{"formula": "Mg3Pt4Sc2", "sg": "C2/m, no. 12", "xc": "r²SCAN", "reflectance (450 nm) [%]": 45, "reflectance (550 nm) [%]": 58, "reflectance (633 nm) [%]": 67, "reflectance (650 nm) [%]": 67}
{"formula": "Ca4InO5", "sg": "I4/m, no. 87", "xc": "r²SCAN", "reflectance (450 nm) [%]": 13, "reflectance (550 nm) [%]": 10, "reflectance (633 nm) [%]": 11, "reflectance (650 nm) [%]": 14}
{"formula": "PPdRh", "sg": "P4/nmm, no. 129", "xc": "r²SCAN", "reflectance (450 nm) [%]": 45, "reflectance (550 nm) [%]": 48, "reflectance (633 nm) [%]": 50, "reflectance (650 nm) [%]": 49}
{"formula": "Ga6Hf10N", "sg": "P-31m, no. 162", "xc": "r²SCAN", "reflectance (450 nm) [%]": 42, "reflectance (550 nm) [%]": 49, "reflectance (633 nm) [%]": 48, "reflectance (650 nm) [%]": 48}
{"formula": "CuGe4Pd3Sr2", "sg": "P-4m2, no. 115", "xc": "r²SCAN", "reflectance (450 nm) [%]": 43, "reflectance (550 nm) [%]": 66, "reflectance (633 nm) [%]": 70, "reflectance (650 nm) [%]": 71}
{"formula": "AsPd8Te2", "sg": "C2/m, no. 12", "xc": "r²SCAN", "reflectance (450 nm) [%]": 45, "reflectance (550 nm) [%]": 50, "reflectance (633 nm) [%]": 53, "reflectance (650 nm) [%]": 55}
{"formula": "BaGe2Ni2", "sg": "I4/mmm, no. 139", "xc": "r²SCAN", "reflectance (450 nm) [%]": 37, "reflectance (550 nm) [%]": 40, "reflectance (633 nm) [%]": 55, "reflectance (650 nm) [%]": 58}
{"formula": "AuTiZn6", "sg": "P4/mmm, no. 123", "xc": "r²SCAN", "reflectance (450 nm) [%]": 58, "reflectance (550 nm) [%]": 58, "reflectance (633 nm) [%]": 59, "reflectance (650 nm) [%]": 59}
{"formula": "BaPd2Sb2", "sg": "I4/mmm, no. 139", "xc": "r²SCAN+rVV10", "reflectance (450 nm) [%]": 42, "reflectance (550 nm) [%]": 49, "reflectance (633 nm) [%]": 47, "reflectance (650 nm) [%]": 47}
{"formula": "NiPt4Rh5", "sg": "P4/mmm, no. 123", "xc": "r²SCAN", "reflectance (450 nm) [%]": 75, "reflectance (550 nm) [%]": 77, "reflectance (633 nm) [%]": 80, "reflectance (650 nm) [%]": 80}
{"formula": "Ca2IrPt3Ga4", "sg": "P-4m2", "xc": "r²SCAN", "reflectance (450 nm) [%]": 58, "reflectance (550 nm) [%]": 62, "reflectance (633 nm) [%]": 61, "reflectance (650 nm) [%]": 61}
{"formula": "Rh7Sc4Sn6", "sg": "Im-3m, no. 229", "xc": "r²SCAN", "reflectance (450 nm) [%]": 47, "reflectance (550 nm) [%]": 54, "reflectance (633 nm) [%]": 55, "reflectance (650 nm) [%]": 56}
{"formula": "Ga2Ge3Sr2", "sg": "Cmcm, no. 63", "xc": "r²SCAN", "reflectance (450 nm) [%]": 51, "reflectance (550 nm) [%]": 55, "reflectance (633 nm) [%]": 55, "reflectance (650 nm) [%]": 55}
{"formula": "Al3MgZr12", "sg": "P4/mmm, no. 123", "xc": "r²SCAN", "reflectance (450 nm) [%]": 54, "reflectance (550 nm) [%]": 57, "reflectance (633 nm) [%]": 56, "reflectance (650 nm) [%]": 56}
{"formula": "AuHf4N2Zn", "sg": "P-6m2, no. 187", "xc": "r²SCAN", "reflectance (450 nm) [%]": 48, "reflectance (550 nm) [%]": 50, "reflectance (633 nm) [%]": 55, "reflectance (650 nm) [%]": 56}
{"formula": "Ca2Au2Zn", "sg": "Immm", "xc": "r²SCAN", "reflectance (450 nm) [%]": 61, "reflectance (550 nm) [%]": 72, "reflectance (633 nm) [%]": 77, "reflectance (650 nm) [%]": 76}